Calculated properties

At the optB86b-vdW+U level, NbVO₅ in Pmc2₁ (remark: doubtful) shows a hole mass (harmonic mean over directions) of 3.579 m_e.
According to GGA-PBEsol, Hf3TiO8 in Fmm2 has a lattice constant a of 7.069 Å, a lattice constant b of 7.070 Å, a lattice constant c of 10.32 Å, a density of 9.156 g/cm³, a mean distance to the nearest neighbour of 1.974 Å and a mean distance from Ti to its 4 nearest neighbours of 1.853 Å.
At the DFT-LDA level, a 2D sheet of α-GeSe in Pnma (3-layer-thick film) (remark: doubtful) shows a cleavage energy of 0.4 J/m².
According to DFT-LDA, a FeCo(0 0 1) slab in Imma (7.9 Å thick layer) (remark: doubtful: it includes the strain energy of another functional's geometry) has a surface energy of 3.1 J/m².
According to GGA-PBE, AuPdZn2 in Fm-3m has a computed band gap of 0.0 eV.
At the GGA-PBEsol level, an As(Te) center (6-fold site) in a sheet of GeSc₂Te₄ (on 1 of 16 sublattice sites) shows a lattice constant a of 4.060 Å, a height between the outermost atoms of 10.37 Å, a mean distance from the doped site to its 6 nearest neighbours of 2.792 Å and a change in area per atom of -2.397 %.
At the GGA-PBEsol level, a tr3-CaSi₂(101̄1) slab (9.7 Å thick layer) shows a density of states within about 0.2 eV of the Fermi level of 0.533 states/eV per atom.
At the GGA-PBE level, Au₃Co in Pm3̄m (remark: not the ground state) shows a volume of 17 Å³ per atom.